First-principles data

Task: estimate the ωB97M-V//PBE0-D3(BJ) result for the gas-phase reaction TiF4 → TiF3 + F.
Answer: bond dissociation energy at 298 K (as an enthalpy) 541.7 kJ mol⁻¹, Gibbs free energy change of the reaction at 298 K and 1 bar 496 kJ mol⁻¹, Gibbs free energy change of the reaction at 500 K and 1 bar 465 kJ mol⁻¹ and Gibbs free energy change of the reaction at 700 K and 1 bar 435 kJ mol⁻¹

Q: What does ωB97M(2)//PBE0-D3(BJ) give for the gas-phase reaction GeF4(OH2) → GeF4 + H2O (remark: not checked against measurements)?
A: The bond dissociation energy at 298 K (as an enthalpy) is 27.0 kJ mol⁻¹.

Q: What does CCSD(T)//PBE0-D3(BJ) give for the gas-phase reaction ZnMe(OiPr) → Zn(OiPr) + Me (remark: the same calculation in ωB97M-V missed its lab check)?
A: The bond dissociation energy at 298 K (as an enthalpy) is 324.3 kJ mol⁻¹.

Q: What does ωB97M-V//PBE0-D3(BJ) give for the gas-phase reaction TiCl3(NCO) → TiCl3 + NCO (remark: not checked against measurements; unsure, as CCSD(T) disagrees)?
A: The bond dissociation energy at 298 K (as an enthalpy) is 361.8 kJ mol⁻¹, the Gibbs free energy change of the reaction at 298 K and 1 bar is 312 kJ mol⁻¹, the Gibbs free energy change of the reaction at 500 K and 1 bar is 277 kJ mol⁻¹ and the Gibbs free energy change of the reaction at 700 K and 1 bar is 243 kJ mol⁻¹.

Task: estimate the ωB97M-V//PBE0-D3(BJ) result for the gas-phase reaction Ge(NMe2)(OiPr)3 → Ge(OiPr)3 + NMe2 (remark: not checked against measurements).
Answer: bond dissociation energy at 298 K (as an enthalpy) 319.2 kJ mol⁻¹, Gibbs free energy change of the reaction at 298 K and 1 bar 257 kJ mol⁻¹, Gibbs free energy change of the reaction at 500 K and 1 bar 215 kJ mol⁻¹ and Gibbs free energy change of the reaction at 700 K and 1 bar 173 kJ mol⁻¹

Task: estimate the ωB97M-V//PBE0-D3(BJ) result for the gas-phase reaction GeMe2(OH)2 → GeMe(OH)2 + Me.
Answer: bond dissociation energy at 298 K (as an enthalpy) 334.9 kJ mol⁻¹, Gibbs free energy change of the reaction at 298 K and 1 bar 285 kJ mol⁻¹, Gibbs free energy change of the reaction at 500 K and 1 bar 250 kJ mol⁻¹ and Gibbs free energy change of the reaction at 700 K and 1 bar 216 kJ mol⁻¹

Task: estimate the CCSD(T)//PBE0-D3(BJ) result for the gas-phase reaction SnF4(py) → SnF4 + pyridine (py: pyridine) (remark: not checked against measurements).
Answer: bond dissociation energy at 298 K (as an enthalpy) 125.1 kJ mol⁻¹

Q: What does ωB97M(2)//PBE0-D3(BJ) give for the gas-phase reaction BH2(NH2) → BH2 + NH2 (remark: not checked against measurements)?
A: The bond dissociation energy at 298 K (as an enthalpy) is 598.0 kJ mol⁻¹.

Q: What does PBE0-D3(BJ) give for the gas-phase reaction BCl3(OMe2) → BCl3 + Me2O (remark: this method missed its lab check)?
A: The bond dissociation energy at 298 K (as an enthalpy) is 48.0 kJ mol⁻¹ and the entropy of reaction at 298 K and 1 bar is 162 J/(mol K).

Task: estimate the r²SCAN-D4//PBE0-D3(BJ) result for the gas-phase reaction Te(OEt)2 → Te(OEt) + OEt (remark: not checked against measurements).
Answer: bond dissociation energy at 298 K (as an enthalpy) 216.3 kJ mol⁻¹

Task: estimate the ωB97M(2)//PBE0-D3(BJ) result for the gas-phase reaction Se(CF3)2 → Se(CF3) + CF3.
Answer: bond dissociation energy at 298 K (as an enthalpy) 267.5 kJ mol⁻¹

Q: What does ωB97M-V//PBE0-D3(BJ) give for the gas-phase reaction LaCp3(NH3) → LaCp3 + NH3 (remark: not checked against measurements)?
A: The bond dissociation energy at 298 K (as an enthalpy) is 78.1 kJ mol⁻¹, the Gibbs free energy change of the reaction at 298 K and 1 bar is 39 kJ mol⁻¹, the Gibbs free energy change of the reaction at 500 K and 1 bar is 12 kJ mol⁻¹ and the Gibbs free energy change of the reaction at 700 K and 1 bar is -14 kJ mol⁻¹.

Task: estimate the ωB97M-V//PBE0-D3(BJ) result for the gas-phase reaction Sc(mmp)3 → Sc(mmp)2 + mmp (mmp: 1-methoxy-2-methyl-2-propoxo) (remark: not checked against measurements).
Answer: bond dissociation energy at 298 K (as an enthalpy) 554.6 kJ mol⁻¹, Gibbs free energy change of the reaction at 298 K and 1 bar 486 kJ mol⁻¹, Gibbs free energy change of the reaction at 500 K and 1 bar 438 kJ mol⁻¹ and Gibbs free energy change of the reaction at 700 K and 1 bar 391 kJ mol⁻¹

Task: estimate the ωB97M-V//PBE0-D3(BJ) result for the gas-phase reaction V(NtBu)(OH)3 → V(NtBu)(OH)2 + OH (remark: not checked against measurements; unsure, as CCSD(T) disagrees).
Answer: bond dissociation energy at 298 K (as an enthalpy) 375.4 kJ mol⁻¹, Gibbs free energy change of the reaction at 298 K and 1 bar 320 kJ mol⁻¹, Gibbs free energy change of the reaction at 500 K and 1 bar 283 kJ mol⁻¹ and Gibbs free energy change of the reaction at 700 K and 1 bar 246 kJ mol⁻¹

Q: What does ωB97M-V//PBE0-D3(BJ) give for the gas-phase reaction In(iBu)Cl2 → InCl2 + iBu (remark: not checked against measurements)?
A: The bond dissociation energy at 298 K (as an enthalpy) is 259.5 kJ mol⁻¹, the Gibbs free energy change of the reaction at 298 K and 1 bar is 203 kJ mol⁻¹, the Gibbs free energy change of the reaction at 500 K and 1 bar is 162 kJ mol⁻¹ and the Gibbs free energy change of the reaction at 700 K and 1 bar is 121 kJ mol⁻¹.

Q: What does CCSD(T)//PBE0-D3(BJ) give for the gas-phase reaction AsMe2(OH) → AsMe2 + OH (remark: not checked against measurements)?
A: The bond dissociation energy at 298 K (as an enthalpy) is 350.4 kJ mol⁻¹.

Q: What does PBE0-D3(BJ) give for the gas-phase reaction SnHEt3 → SnHEt2 + Et?
A: The bond dissociation energy at 298 K (as an enthalpy) is 258.2 kJ mol⁻¹ and the entropy of reaction at 298 K and 1 bar is 190 J/(mol K).

Q: What does PBE0-D3(BJ) give for the gas-phase reaction Zn(vinyl)2 → Zn(vinyl) + vinyl (remark: not checked against measurements)?
A: The bond dissociation energy at 298 K (as an enthalpy) is 328.3 kJ mol⁻¹ and the entropy of reaction at 298 K and 1 bar is 169 J/(mol K).

Task: estimate the PBE0-D3(BJ) result for the gas-phase reaction Pb(OH)3 → Pb(OH)2 + OH (remark: not checked against measurements).
Answer: bond dissociation energy at 298 K (as an enthalpy) 93.3 kJ mol⁻¹ and entropy of reaction at 298 K and 1 bar 122 J/(mol K)

Q: What does CCSD(T)//PBE0-D3(BJ) give for the gas-phase reaction SnH3Ph → SnH3 + Ph (remark: not checked against measurements)?
A: The bond dissociation energy at 298 K (as an enthalpy) is 326.3 kJ mol⁻¹.

Task: estimate the ωB97M(2)//PBE0-D3(BJ) result for the gas-phase reaction AsMe2(SMe) → AsMe2 + SMe (remark: not checked against measurements).
Answer: bond dissociation energy at 298 K (as an enthalpy) 258.9 kJ mol⁻¹

Task: estimate the ωB97M-V//PBE0-D3(BJ) result for the gas-phase reaction Ga(thd) → Ga + thd (thd: 2,2,6,6-tetramethyl-3,5-heptanedionato) (remark: not checked against measurements).
Answer: bond dissociation energy at 298 K (as an enthalpy) 425.7 kJ mol⁻¹, Gibbs free energy change of the reaction at 298 K and 1 bar 378 kJ mol⁻¹, Gibbs free energy change of the reaction at 500 K and 1 bar 345 kJ mol⁻¹ and Gibbs free energy change of the reaction at 700 K and 1 bar 312 kJ mol⁻¹

Q: What does CCSD(T)//PBE0-D3(BJ) give for the gas-phase reaction BH3(PH3) → BH3 + PH3?
A: The bond dissociation energy at 298 K (as an enthalpy) is 90.0 kJ mol⁻¹.

Task: estimate the PBE0-D3(BJ) result for the gas-phase reaction SiCl(OMe)3 → Si(OMe)3 + Cl.
Answer: bond dissociation energy at 298 K (as an enthalpy) 492.6 kJ mol⁻¹ and entropy of reaction at 298 K and 1 bar 149 J/(mol K)